Simulation summary

Crystal, Symmetry, System, Theory, Remark, Surface energy [J/m2]
cubic VIrCoAl, "F-43m, cubic", "(110) face, 4.2 Å film", HSE06, doubtful: it includes the strain energy of another functional's geometry, 2.69